Computed values

## Cs2Se6UY2 [C2/m]
HSE06 results
calculated energy gap: 2.53 eV